Calculated properties

WC run on hexagonal BaNiO3 (P63mc), (0001) plane strained biaxially by +2%, remaining dimensions unchanged finished: calculated bandgap energy = 1.2 eV
r²SCAN run on orthorhombic Mo3RhAl4 (Cmmm), in the unit cell of Ru3RhAl4 finished: near-Fermi-level density of states (DOS, window half-width ≈ 0.2 eV) = 0.619 states/eV per atom
r²SCAN run on monoclinic Ba2CdB2O6 (C2/m), ε_[010] = +1%, uniaxial finished: V/N = 14 Å^3/atom
GGA-PBEsol run on rhombohedral Li4CaAs2 (R-3m) finished: hole conductivity effective mass (directional harmonic mean) = 0.321 m₀, polycrystalline shear modulus in the Voigt-Reuss-Hill approximation = 36.02 GPa, aggregate Young's modulus Y (VRH) = 83.87 GPa, elastic stiffness c11 = 103.2 GPa, elastic stiffness c12 = 18.90 GPa